Computed values

Formula  Space group  Functional  Formation enthalpy [eV atom⁻¹]  experiment
NaScS2  I41/amd  r2SCAN  -1.93  -
Lu<sub>2</sub>BiThO<sub>4</sub>  P4/mmm  r²SCAN+rVV10  -3.38  -
Y<sub>2</sub>GeSi<sub>2</sub>  Immm  r2SCAN  -0.74  -
Hf<sub>2</sub>NH<sub>2</sub>  P-3m1  r²SCAN+rVV10  -1.12  -
low-temperature covellite (CuS)  -  r²SCAN+rVV10  -0.28  CuS (hexagonal, P63/mmc): formation enthalpy = -53 kJ/mol, or -0.275 eV/atom
MgZn<sub>2</sub>TeO<sub>6</sub>  R3  r2SCAN  -1.75  -
MgIr<sub>4</sub>Al<sub>3</sub>  Im-3m  PBEsol  -0.82  -
Ca<sub>4</sub>IrN<sub>3</sub>  P2<sub>1</sub>/m  r2SCAN  -0.86  -
LaRh<sub>2</sub>Ge<sub>2</sub>  I4/mmm  r²SCAN+rVV10  -0.97  -
CsAgO  I4/mmm  r²SCAN+rVV10  -0.89  -
Mg<sub>2</sub>Zn<sub>3</sub>Si<sub>4</sub>P<sub>9</sub>  C2  r2SCAN  -0.40  -
Sn2BaRaO6  P4/mmm  r2SCAN  -2.41  -